Simulation summary

Within RPBE + defect scattering theory, W5Si3 in I4/mcm (remark: not checked against measurements; spin-orbit coupling would change it) is found to have a residual resistivity per at.% of excess W (dilute limit, with W on Si's site as the compensating defect, at the 8h Si site) of 56.6 μΩ cm and a residual resistivity per at.% of excess Si (dilute limit, with W vacancy as the compensating defect, at the 4b W site) of 125 μΩ cm.